DFT results

We ran PBEsol ΔSCF on r2SCAN+rVV10 geometries on a C atom (in a molecule with no bond to the surface; bonded to 2 H and 2 C) of intact adsorbed Si(nPr)(OMe)3 on amorphous SiO2 with 4.1 Si-CH3 per nm² (coverage 0.69 per nm²) (remark: its lab check passed, but had no case like this; one small patch, and a learned potential made the glass) and found that its carbon 1s ionisation energy referred to the adsorbate-free surface's vacuum level after calibration against a single measured line is 289.61 eV.